At the r2SCAN+rVV10 level, a surface Si atom (bonded to 3 Si, and to N of the adsorbate; 0.4 Å below the adsorbate-free surface's top heavy atom) beside reacted SiH2(NHtBu)2 (split into C8H21N2Si (on Si) and H (on Si)) on Si(100)-p(2×2) (clean, buckled dimers) (areal coverage of 0.42 per square nanometer) (remark: other products may be lower) shows a d_min(Si–Si) of 2.35 Å, a Si-Si bond length (max) of 2.39 Å and a Si–N(ads) bond length of 1.95 Å.